DFT results

Formula & Symmetry & Theory & Result \\
\hline
MoZn₃ & P6₃/mmc, #194 & r2SCAN meta-GGA & unscreened plasma energy of free electrons 1.93 eV; least unscreened plasma energy over polarisations 1.60 eV; lowest plasmon 16.13 eV; sunlight absorbed by an opaque piece 50 %; daylight through a 10 nm film 24 %; width of hyperbolic range 0.00 eV \\
Fe₂Co₃Si & Cmmm, #65 & r2SCAN meta-GGA & interband ε2 (0.5 eV) 48; interband ε2 (0.75 eV) 28; interband ε2 (1 eV) 15; interband ε2 (1.25 eV) 15; interband ε2 (1.5 eV) 23; interband ε2 (2 eV) 20 \\
MgBeTe₂ & P4̄m2, #115 & r²SCAN+rVV10 & energy above hull 69 meV/atom; cohesive energy 3.35 eV/atom; density 4.34 g/cm³; formation energy with spin-orbit coupling -0.666 eV/atom \\
ZnIn₅S₈ & F4̄3m, #216 & r2SCAN meta-GGA & interband ε2 (3 eV) 0.93; interband ε2 (5 eV) 7.6 \\